Q: What does r²SCAN give for the orthorhombic HfSiTa (201) surface (#62)?
A: The E_vac − E_F is 4.07 eV.

Q: What does r2SCAN+rVV10 give for the orthorhombic In3Mg2 (150) surface (#65)?
A: The E_vac − E_F is 3.90 eV.

Q: What does r2SCAN+rVV10 give for the tetragonal BiTh2 (001) surface (#139)?
A: The E_vac − E_F is 2.93 eV.

Task: estimate the r²SCAN result for the (22-43) surface of Fe8Ga (R-3).
Answer: E_vac − E_F 3.75 eV

Task: estimate the r²SCAN result for the orthorhombic O3RbRe (010) surface (#65).
Answer: E_vac − E_F 1.29 eV

Q: What does r²SCAN give for the (001) surface of LuCo2B2 (I4/mmm) (another cut, no spin)?
A: The E_vac − E_F is 2.13 eV.

Q: What does r²SCAN give for the cubic Al8Fe3Ni4 (211) surface (#221)?
A: The E_vac − E_F is 4.65 eV.

Q: What does r2SCAN+rVV10 give for the (0001) surface of Cs3C8 (R-3m)?
A: The E_vac − E_F is 2.01 eV.

Q: What does r2SCAN+D4 give for the (0001) surface of Sb9Te (P-3m1)?
A: The E_vac − E_F is 5.13 eV.

Q: What does r²SCAN give for the orthorhombic IrZr (010) surface (#63)?
A: The E_vac − E_F is 3.84 eV.

Task: estimate the r²SCAN result for the orthorhombic Co3O6Tl (001) surface (#63) (spin polarisation off).
Answer: E_vac − E_F 5.01 eV

Task: estimate the r²SCAN result for the (01-15) surface of YHf2N2 (R-3m).
Answer: E_vac − E_F 3.24 eV

Q: What does r²SCAN give for the rhombohedral C4Th3Y (01-18) surface (#166)?
A: The E_vac − E_F is 3.17 eV.

Task: estimate the r²SCAN result for the Heusler Au2HfIn (331) surface.
Answer: E_vac − E_F 4.61 eV

Q: What does r²SCAN give for the rhombohedral Ag6CV2 (0001) surface (#166)?
A: The E_vac − E_F is 4.29 eV.

Task: estimate the r2SCAN+rVV10 result for the tetragonal MgPt3 (112) surface (#139).
Answer: E_vac − E_F 4.76 eV

Task: estimate the GGA-PBEsol result for the monoclinic Cu2La4Te3 (10-1) surface (#12).
Answer: E_vac − E_F 3.21 eV

Q: What does GGA-PBEsol give for the hexagonal BOs3P2Zr3 (10-11) surface (#189)?
A: The E_vac − E_F is 4.05 eV.

Q: What does r2SCAN+rVV10 give for the rhombohedral InS6Zr3 (0001) surface (#148)?
A: The E_vac − E_F is 4.26 eV.

Q: What does r²SCAN give for the tetragonal SbThZr (111) surface (#129)?
A: The E_vac − E_F is 3.56 eV.

Q: What does r²SCAN give for the (210) surface of TiFeSb (F-43m)?
A: The E_vac − E_F is 3.90 eV.

Task: estimate the r²SCAN result for the (10-12) surface of YCuSb (P63/mmc).
Answer: E_vac − E_F 3.69 eV

Task: estimate the r²SCAN result for the (001) surface of VReN3 (Cmcm).
Answer: E_vac − E_F 5.21 eV

Task: estimate the r2SCAN+rVV10 result for the tetragonal As4Ge2NiSn (103) surface (#121) (spin polarisation off).
Answer: E_vac − E_F 4.79 eV

Task: estimate the GGA-PBEsol result for the trigonal Hf3NSi3TaW (0001) surface (#162).
Answer: E_vac − E_F 3.71 eV

Task: estimate the r²SCAN result for the (310) surface of Mn3SnC (Pm-3m).
Answer: E_vac − E_F 4.16 eV

Q: What does r²SCAN give for the rhombohedral N4Ta9 (0001) surface (#166)?
A: The E_vac − E_F is 4.77 eV.

Q: What does r²SCAN give for the Heusler Pd2SnTi (331) surface (#225)?
A: The E_vac − E_F is 4.52 eV.

Task: estimate the r²SCAN result for the orthorhombic Pt3Ta (101) surface (#59).
Answer: E_vac − E_F 5.26 eV

Task: estimate the DFT-LDA result for the orthorhombic GePt2Sm (110) surface (#62).
Answer: E_vac − E_F 4.34 eV

Q: What does r²SCAN give for the orthorhombic BN2Zr4 (023) surface (#63)?
A: The E_vac − E_F is 3.65 eV.

Q: What does r²SCAN give for the (312) surface of Y3Ni2RhAs3 (Cmcm) (no spin)?
A: The E_vac − E_F is 3.85 eV.